{"compound": "NiAl", "space_group": "Pm-3m", "system": "Ta migration by the vacancy mechanism, on Ni's site, paired with a vacancy of Ni", "method": "optB86b-vdW on r²SCAN geometries", "remark": "not checked against measurements; an upper bound; activation energies built on it missed their lab check", "activation energy for migration in three dimensions [eV]": 2.49, "energy of the highest solute–vacancy exchange transition state above the lowest-energy solute–vacancy pair [eV]": 1.58}
{"compound": "diffusion of the Ni self-interstitial in bulk Pnma NiSi", "method": "rev-vdW-DF2", "remark": "the same calculation in r2SCAN missed its lab check; a path might leave an antisite behind", "energy barrier for migration [eV]": 1.99}
{"compound": "W2C (tungsten semicarbide)", "space_group": "No. 162", "system": "vacancy-mediated migration of Ru, W-site substitutional–vacancy pair, vacancy also on the W site", "method": "optB86b-vdW on r²SCAN geometries", "remark": "not checked against measurements; activation energies built on it missed their lab check", "activation energy for migration in the [001] direction [eV]": 2.88, "upper limit on the migration energy for diffusion in all three dimensions [eV]": 3.10, "energy of the highest solute–vacancy exchange transition state above the lowest-energy solute–vacancy pair [eV]": 2.28}
{"compound": "Al2Sc", "space_group": "No. 227", "system": "Sc_Al–V_Al defect complex", "method": "DFT (r2SCAN)", "remark": "this method missed its lab check on diffusion in compounds", "diffusion energy barrier [eV]": 1.13, "activation enthalpy of diffusion, ΔH_f + ΔH_m, at stoichiometry and 300 °C [eV]": 3.86}
{"compound": "hcp titanium", "system": "diffusion of Ti-site Ag via Ti vacancies, path: the lowest for long-range travel within one plane", "method": "RPBE", "diffusion energy barrier [eV]": 0.66}
{"compound": "Ni5Al3", "space_group": "No. 65", "system": "Ni_i, axes labelled so that a is shorter than b", "method": "DFT-PBEsol", "remark": "the same calculation in r2SCAN missed its lab check on diffusion in compounds", "migration energy along a [eV]": 0.51, "Q_a (E_f + E_m), stoichiometric crystal at 300 °C [eV]": 4.20, "a-direction migration barrier E_m (reference: lowest metastable intermediate on the path) [eV]": 0.18, "migration energy E_m (∥ b) [eV]": 0.45, "E_f + E_m for diffusion along [010], stoichiometric crystal at 300 °C [eV]": 4.14, "migration barrier along c [eV]": 0.45}
{"compound": "the Zr adatom on Al/Zr-terminated L12 Zr3Al(111)", "system": "ideal cut", "method": "DFT-PBEsol", "remark": "the same calculation in r2SCAN missed its lab check on pure metals' adatoms", "migration energy E_m [eV]": 0.20, "effective diffusion barrier, formation energy plus migration barrier, stoichiometric crystal at 300 °C [eV]": 1.27}
{"compound": "Y adatom on Al/Y-terminated D019 Al3Y(10-10)", "system": "ideal surface with the energetically preferred termination", "method": "RPBE", "remark": "the same calculation in r2SCAN missed its lab check on pure metals' adatoms", "migration energy barrier in the [001] direction [eV]": 1.82, "diffusion activation energy Q = E_f + E_m along [001], stoichiometric crystal at 300 °C [eV]": 3.28}
{"compound": "Si adatom on the Si/Ti-terminated (130) surface of C49 TiSi2", "system": "ideal surface with the energetically preferred termination", "method": "DFT-PBEsol", "remark": "the same calculation in r2SCAN missed its lab check on pure metals' adatoms; this ideal face wouldn't be stable in equilibrium", "migration energy barrier in the [001] direction [eV]": 0.18}
{"compound": "α-aluminium oxide", "space_group": "No. 167", "system": "Ca hopping between interstitial positions, path: the lowest for long-range travel, charge +2", "method": "hybrid DFT (HSE06)", "remark": "not checked against measurements", "diffusion energy barrier [eV]": 3.33, "migration volume (positive if pressure raises the barrier) [Å³]": 7.2, "slope of migration energy vs. tensile biaxial strain in the (001) plane [meV/%]": 300, "minimum strain derivative of the migration barrier over orientations, uniaxial stress along [100] (tensile strain positive) [meV/%]": 79, "largest (most positive) strain coefficient of the migration energy among orientations, under uniaxial tension along [100] [meV/%]": 119}
{"compound": "TaN", "space_group": "P-6m2", "system": "W migration by the interstitial mechanism", "method": "PBEsol on r²SCAN geometries", "remark": "not checked against measurements", "migration energy in the (001) plane [eV]": 2.01, "upper limit on the migration energy for diffusion in all three dimensions [eV]": 2.78, "dissolution energy of W at the rate-limiting saddle point (reference: bulk tungsten) [eV]": 16.21}
{"compound": "Ti2N (dititanium nitride)", "space_group": "No. 136", "system": "vacancy-mediated migration of W, Ti-site substitutional–vacancy pair, vacancy also on the Ti site", "method": "RPBE on r²SCAN geometries", "remark": "not checked against measurements; activation energies built on it missed their lab check", "activation energy for migration in three dimensions [eV]": 3.44, "energy of the highest solute–vacancy exchange transition state above the lowest-energy solute–vacancy pair [eV]": 3.44}
{"compound": "TaB2 (tantalum diboride)", "space_group": "No. 191", "system": "migration of the Ta vacancy, diffusion of a constituent element", "method": "PBEsol on r²SCAN geometries", "remark": "not checked against measurements; activation energies built on it missed their lab check", "migration energy in the (001) plane [eV]": 6.43, "upper limit on the migration energy for diffusion in all three dimensions [eV]": 8.74}
{"compound": "single zirconium atom adsorbed on the Si-terminated (021) facet of ZrSi2 in the C49 structure", "system": "most stable rearrangement of the surface atoms found with 1×1 periodicity", "method": "DFT-PBEsol", "remark": "the same calculation in r2SCAN missed its lab check on pure metals' adatoms; uses lower magnetic states in which it wasn't relaxed", "migration energy barrier in the [100] direction [eV]": 1.08, "diffusion activation energy Q = E_f + E_m along [100], stoichiometric crystal at 300 °C [eV]": 3.02}
{"compound": "Mo vacancy on Al-terminated A15 Mo3Al(210)", "system": "ideal surface with the energetically preferred termination", "method": "DFT-PBEsol", "remark": "the same calculation in r2SCAN missed its lab check on pure metals' adatoms; a lower path may exist; this ideal face wouldn't be stable in equilibrium", "migration energy barrier in the [001] direction [eV]": 2.18, "migration barrier across [001] [eV]": 4.69}
{"compound": "beta-gallia", "system": "diffusion of Ga-site Ge via Ga vacancies, path: the lowest for long-range travel along one line, charge -2", "method": "hybrid DFT (HSE06)", "remark": "not checked against measurements", "diffusion energy barrier [eV]": 3.03, "migration volume (positive if pressure raises the barrier) [Å³]": -1.3, "slope of migration energy vs. tensile biaxial strain in the (001) plane [meV/%]": -93, "dE_m/dε (uniaxial stress ∥ [100], tensile ε > 0) [meV/%]": 68}
{"compound": "Al8Mo3", "space_group": "C2/m", "system": "Al vacancy, cell with β = 101°", "method": "RPBE", "remark": "the same calculation in r2SCAN missed its lab check on diffusion in compounds", "migration energy along a [eV]": 1.02, "Q_a (E_f + E_m), stoichiometric crystal at 300 °C [eV]": 2.93, "migration energy E_m (∥ b) [eV]": 0.67, "E_f + E_m for diffusion along [010], stoichiometric crystal at 300 °C [eV]": 2.59, "diffusion barrier along [010] with the lowest metastable state along the pathway as the energy zero [eV]": 0.53}
{"compound": "hexagonal lanthanum(III) oxide", "system": "Ru hopping between interstitial positions, path: the lowest for long-range travel within one plane, charge +1", "method": "hybrid DFT (HSE06)", "remark": "not checked against measurements", "diffusion energy barrier [eV]": 2.07, "migration volume (positive if pressure raises the barrier) [Å³]": 14.9}
{"compound": "rutile GeO2", "space_group": "P42/mnm", "system": "C migration by the interstitial mechanism, path: the lowest for long-range travel, charge +2", "method": "DFT (r2SCAN)", "remark": "not checked against measurements", "diffusion energy barrier [eV]": 3.16, "migration volume (positive if pressure raises the barrier) [Å³]": 1.3, "slope of migration energy vs. tensile biaxial strain in the (001) plane [meV/%]": 14, "minimum strain derivative of the migration barrier over orientations, uniaxial stress along [100] (tensile strain positive) [meV/%]": 0, "largest (most positive) strain coefficient of the migration energy among orientations, under uniaxial tension along [100] [meV/%]": 8}
{"compound": "Mo", "space_group": "Im-3m", "system": "Mo vacancy", "method": "DFT (r2SCAN)", "remark": "this method missed its lab check on diffusion in compounds, but not in pure metals", "diffusion energy barrier [eV]": 1.34, "diffusion activation energy Q (E_f + E_m) [eV]": 4.45}
{"compound": "HfZrO4", "space_group": "Pc", "system": "Cr migration by the interstitial mechanism, an ordered alloy, path: the lowest for long-range travel along one line, charge 0", "method": "DFT (r2SCAN)", "remark": "a change of spin could lower the barrier; not checked against measurements", "diffusion energy barrier [eV]": 2.49}
{"compound": "Rh SIA migration along the Σ5(310)[001] STGB in RhAl (CsCl prototype)", "method": "DFT (r2SCAN)", "remark": "not checked against measurements; a path might leave an antisite behind; may depend on the cell's width", "energy barrier to migration along [1-30] [eV]": 4.18, "lowest-direction migration energy relative to bulk [eV]": 1.45, "migration barrier in the easiest direction minus the bulk's, plus the segregation energy [eV]": -5.21}
{"compound": "Si2N2O (disilicon dinitride oxide)", "space_group": "No. 36", "system": "Li hopping between interstitial positions, path: the lowest for long-range travel along one line, charge +1", "method": "DFT (r2SCAN)", "remark": "not checked against measurements", "diffusion energy barrier [eV]": 0.15, "migration volume (positive if pressure raises the barrier) [Å³]": 5.6, "slope of migration energy vs. tensile biaxial strain in the (001) plane [meV/%]": -70, "dE_m/dε (uniaxial stress ∥ [100], tensile ε > 0) [meV/%]": 9}
{"compound": "ZrN (zirconium mononitride)", "space_group": "No. 225", "system": "Si hopping between interstitial positions", "method": "PBEsol on r²SCAN geometries", "remark": "not checked against measurements; a lower path may be missing", "activation energy for migration in three dimensions [eV]": 2.80, "dissolution energy of Si at the rate-limiting saddle point (reference: bulk silicon) [eV]": 9.98, "migration barrier for purely interstitial diffusion, without occupying a host lattice site [eV]": 1.49}
{"compound": "diffusion of the Al self-interstitial along the Σ5 (210)[001] symmetric tilt grain boundary in CsCl-type RuAl", "method": "RPBE", "remark": "not checked against measurements", "energy barrier to migration along [001] [eV]": 1.21, "energy barrier to migration along [1-20] [eV]": 2.77}
{"compound": "Ta2N", "space_group": "P-31m", "system": "Au migration by the vacancy mechanism, on Ta's site, paired with a vacancy of Ta", "method": "RPBE on r²SCAN geometries", "remark": "not checked against measurements; activation energies built on it missed their lab check", "migration energy in the (001) plane [eV]": 3.97, "upper limit on the migration energy for diffusion in all three dimensions [eV]": 4.02, "energy of the highest solute–vacancy exchange transition state above the lowest-energy solute–vacancy pair [eV]": 1.87}
{"compound": "TiN", "space_group": "Fm-3m", "system": "Fe migration by the interstitial mechanism", "method": "optB86b-vdW on r²SCAN geometries", "remark": "not checked against measurements", "activation energy for migration in three dimensions [eV]": 0.72, "dissolution energy of Fe at the rate-limiting saddle point (reference: bulk iron) [eV]": 7.03}
{"compound": "Si adatom on the C49-type HfSi2(021) surface terminated by Si atoms", "system": "ideal, unreconstructed surface", "method": "RPBE", "remark": "the same calculation in r2SCAN missed its lab check on pure metals' adatoms; a lower path may exist; another, rearranged cut of this plane is lower; this ideal face wouldn't be stable in equilibrium", "migration barrier across [100] [eV]": 1.26}
{"compound": "Ti5Si3 (pentatitanium trisilicide)", "space_group": "No. 193", "system": "vacancy-mediated migration of Sn, Ti-site substitutional–vacancy pair, vacancy also on the Ti site", "method": "PBEsol on r²SCAN geometries", "remark": "not checked against measurements; an upper bound; activation energies built on it missed their lab check", "activation energy for migration in the [001] direction [eV]": 2.59, "upper limit on the migration energy for diffusion in all three dimensions [eV]": 3.56, "energy of the highest solute–vacancy exchange transition state above the lowest-energy solute–vacancy pair [eV]": 0.91}
{"compound": "the Si adatom on Pd-terminated Fe2P-type Pd2Si(10-11)", "system": "ideal cut, lowest-energy termination", "method": "DFT-PBEsol", "remark": "the same calculation in r2SCAN missed its lab check on pure metals' adatoms; the crystal distorts easily, so it may depend on the cell; the path runs obliquely to this direction", "migration energy barrier in the [010] direction [eV]": 0.72, "diffusion activation energy Q = E_f + E_m along [010], stoichiometric crystal at 300 °C [eV]": 1.62, "migration barrier across [010] [eV]": 0.72, "activation energy Q for diffusion transverse to [010], formation plus migration, at exact stoichiometry and 300 °C [eV]": 1.62}
{"compound": "Al vacancy on Al/Ta-terminated D022 Al3Ta(112)", "system": "ideal, unreconstructed surface", "method": "DFT-PBEsol", "remark": "the same calculation in r2SCAN missed its lab check on pure metals' adatoms; its lowest form is Ta vacancy plus Ta on Al's site", "migration energy barrier in the [11-1] direction [eV]": 2.04, "diffusion activation energy Q = E_f + E_m along [11-1], stoichiometric crystal at 300 °C [eV]": 3.20, "energy barrier for migration parallel to [11-1] from the lowest metastable minimum on the path [eV]": 1.15, "migration barrier across [11-1] [eV]": 1.78, "activation energy Q for diffusion transverse to [11-1], formation plus migration, at exact stoichiometry and 300 °C [eV]": 2.95, "migration barrier across [11-1] relative to the lowest metastable state on the path [eV]": 0.89}
{"compound": "zircon (ZrSiO4)", "system": "Mg hopping between interstitial positions, path: the lowest for long-range travel along one line, charge +2", "method": "DFT (r2SCAN)", "remark": "not checked against measurements", "diffusion energy barrier [eV]": 0.32, "migration volume (positive if pressure raises the barrier) [Å³]": 1.5, "slope of migration energy vs. tensile biaxial strain in the (001) plane [meV/%]": -53, "dE_m/dε (uniaxial stress ∥ [100], tensile ε > 0) [meV/%]": -25}